First-principles data

Q: What does r²SCAN give for monoclinic NaZnUN3 (#11)?
A: The number of electrons in occupied 3d states per Zn atom is 9.9, the occupied Zn 3d band center relative to the valence band maximum is -6.33 eV, the number of electrons in occupied 6d states per U atom is 2.0, the occupied U 6d band center relative to the valence band maximum is -3.33 eV, the number of electrons in occupied 5f states per U atom is 2.6 and the occupied U 5f band center relative to the valence band maximum is -1.69 eV.

Q: What does r²SCAN give for La4Ir2S (C2/m)?
A: The number of electrons in occupied 5d states per La atom is 2.0, the DOS-weighted average of E − E_F over occupied La 5d states is -2.50 eV, the number of electrons in occupied 4f states per La atom is 0.2, the DOS-weighted average of E − E_F over occupied La 4f states is -2.39 eV, the number of electrons in occupied 5d states per Ir atom is 8.0 and the DOS-weighted average of E − E_F over occupied Ir 5d states is -2.64 eV.